PbHgTe2 in No. 166 | MACE-MPA-0 (machine-learned potential) | formation enthalpy: -0.2 eV per atom
NbP4 in No. 123 | PW91 | formation enthalpy: -0.3 eV per atom
CuSO4 (copper sulphate) in No. 216 | LDA | formation enthalpy: -1.1 eV per atom; vs experimental value: CuSO4 (orthorhombic, Pnma): formation enthalpy -769.9 kJ/mol, or -1.33 eV/atom (298 K)
Hf4PtSi3 in No. 6 | GGA-PBE | formation enthalpy: -0.8 eV per atom